DFT results

Q: What does HSE06+D3 give for Te2Se (R3m)?
A: The calculated minimum direct band gap is 1.112 eV.

Task: estimate the rev-vdW-DF2 result for ScAs3Se4Te2 (Cm).
Answer: calculated minimum direct band gap 0.301 eV

Task: estimate the TPSS result for Hg3PbSSe3 (P3m1) (under biaxial strain of -1.5% in the (0001) plane) (remark: doubtful: the gap is so narrow that the bands may be crossed or inverted).
Answer: calculated minimum direct band gap 0.142 eV

Q: What does HSE06+D3 give for C6Br4O6Ru2 (C2/m) (at 4 GPa)?
A: The calculated minimum direct band gap is 3.459 eV.

Q: What does DD-PBE0 give for C6N4 (P21/c)?
A: The calculated minimum direct band gap is 4.916 eV.

Q: What does HISS give for IrSeBr (Pmmn)?
A: The calculated minimum direct band gap is 1.316 eV.

Q: What does PBEsol give for AlLa4SiNO8 (P2_1/c)?
A: The calculated minimum direct band gap is 3.724 eV.

Task: estimate the N12-SX result for sodium indium gallium selenide (Na2InGaSe4) (I-4).
Answer: calculated minimum direct band gap 2.676 eV and directional harmonic mean hole mass ⟨1/m_h*⟩⁻¹ 0.569 m_0

Task: estimate the GW (G₀W₀@r2SCAN) result for iron oxide (FeO4) (C2/c) (at 1.5 GPa).
Answer: calculated minimum direct band gap 2.807 eV and median optical transition energy 5.069 eV

Q: What does r2SCAN give for B5AlP5As (P3m1) (remark: doubtful: the gap is so narrow that the bands may be crossed or inverted)?
A: The calculated minimum direct band gap is 1.474 eV.

Q: What does PBEsol give for lead titanium tin oxide (PbTi2SnO6) (Fm-3m) (at 8 GPa)?
A: The calculated minimum direct band gap is 1.154 eV.

Task: estimate the HSE06 result for molybdenum ruthenium telluride (Mo2RuTe4) (P-1).
Answer: calculated minimum direct band gap 0.472 eV

Task: estimate the LDA result for cesium tin sulfide (CsSnS3) (P-1).
Answer: calculated minimum direct band gap 1.654 eV
As measured, it has a band gap of 2.44 eV (triclinic).

Q: What does optB88-vdW give for BaSe2Mo2O11 (Cmc2_1) (under biaxial strain of +2.25% in the (010) plane)?
A: The calculated minimum direct band gap is 2.265 eV.

Q: What does GW (G₀W₀@HSE06) give for VS2H (R3m) ([1-100] axis strained uniaxially by +3%)?
A: The calculated minimum direct band gap is 2.830 eV.

Task: estimate the HLE16 result for rubidium mercury scandium telluride (RbHg2ScTe4) (I222) (sheared by +1.5% between the [010] and [100] axes).
Answer: calculated minimum direct band gap 1.682 eV